compound  symmetry  system  theory  remark  activation energy for Ta-vacancy-mediated diffusion at equilibrium under Ta-rich conditions, referenced to the most stable site [eV]  equilibrium activation energy Q for diffusion via Ta vacancies in the N-rich limit, measured from its lowest-energy site [eV]
ditantalum nitride  P3̄1m  dissolved La, rich limits set by the pure elements or spontaneous vacancies, ignoring other compounds  DFT-r2SCAN  this method missed its lab check  5.87  4.32
tantalum nitride  P6̄2m  dissolved Na, rich limits set by the pure elements or spontaneous vacancies, ignoring other compounds  PBEsol on r2SCAN geometries  the same calculation in r2SCAN missed its lab check; may not be converged with the cell's size; this route is in doubt  7.56  4.87